DFT results

With r2SCAN meta-GGA, we obtain for Mg<sub>2</sub>RuSi<sub>2</sub> [C2/m, #12] an absorption of a small sphere in water (400 to 700 nm) of 15 μm²/μm³ and an absorption of a small sphere in water (700 to 1350 nm) of 7.3 μm²/μm³.

With r2SCAN meta-GGA, we obtain for Hf<sub>4</sub>ZnGa<sub>11</sub> [P4mm, #99] a mean Bader basin volume (Hf) of 14.8 Å³, a mean Bader basin volume (Zn) of 15.2 Å³ and a mean Bader basin volume (Ga) of 17.4 Å³.

With r²SCAN+rVV10, we obtain for Ag<sub>2</sub>CdSnTe<sub>4</sub> [I-42m, #121] a gap slope with pressure of 38.4 meV/GPa, a calculated gap slope with log volume of -1.71 eV, a calculated least direct gap slope with log volume of -1.71 eV and a hydrostatic bulk modulus of 44.5 GPa.

With r2SCAN meta-GGA, we obtain for Mg<sub>2</sub>In<sub>3</sub>TiS<sub>8</sub> [R-3m, #166] a mean spins with what they induce (Ti) of 1 μB.